Calculated properties

monoclinic Nb5ZrC6 (space group C2/m, no. 12) / r2SCAN / lowest principal value of ρ_e-ph at room temperature from r2SCAN with any correction for spin-orbit interaction: 26.85 μΩ·cm
δ-InNi / r2SCAN / median-to-maximum ratio of the plasma frequencies along the three principal axes: 1 / solar absorptance of a flat surface: 42 % / luminous transmittance in daylight (200 nm film): 0.00 % / plasmonic quality factor −ε_1/ε_2 at 555 nm: 0.01 / R at 555 nm: 48 % / reflectivity difference ΔR between polarisations at λ = 555 nm: 0 points
trigonal PdK2C2 (space group P-3m1, no. 164) / r²SCAN with spin-orbit coupling / r2SCAN Rashba fraction of the CBM spin texture: 0.00 % / valley splitting energy at the top of the valence band with the r2SCAN meta-GGA: 0.000 meV
tetragonal VFeSbO6 (space group P42nm, no. 102) / r²SCAN, with HSE06's ε∞ / maximum phonon frequency ω_max at Γ (with NAC): 812 cm^-1 / maximum principal refractive index n_max: 2.41